Simulation summary

Compound & Case & Method & Remark & Result \\
\hline
thermal ALD of CoSi2 on Co/Si-terminated CoSi2(110) from Co(iPr-amd)2, then SiH4 & doses: 10 Pa for 2 s then 100 Pa for 10 s, with 5 s purges, iPr-amd: N,N'-diisopropylacetamidinate & a mean-field microkinetic model on r2SCAN+rVV10//rev-vdW-DF2 (worse than guessing on published processes) & this model missed its lab check; the precursor already loosens a ligand as it lands; the model has no sink for the precursor's carbon, so any that stays limits growth; the precursor may be bound too weakly, as this method favours another spin; no growth of CoSi2, with solid SiC favoured; that may be false, as this functional puts deposition too far uphill & net Co growth per cycle (100 °C) 0.00 atoms/nm²; net Si growth per cycle (100 °C) 0.00 atoms/nm²; net Co growth per cycle (200 °C) 0.00 atoms/nm²; net Si growth per cycle (200 °C) 0.00 atoms/nm² \\
Co growth on Co(0001) by thermal ALD with alternating pulses of Co(acac)2 and O$_{2}$ & doses: 10 Pa for 2 s then 100 Pa for 10 s, with 5 s purges, acac: acetylacetonate & a mean-field microkinetic model on r2SCAN+rVV10//rev-vdW-DF2 (worse than guessing on published processes) & this model missed its lab check; the growth of metal is probably false, as such processes give oxides; the model has no sink for the precursor's carbon, so any that stays limits growth; the precursor may be bound too weakly, as this method favours another spin; saturation is unsure, as dense layers rebuild the surface; self-limited growth & net Co growth per cycle (300 °C) 2.4 atoms/nm²; net Co growth per cycle (400 °C) 1.9 atoms/nm² \\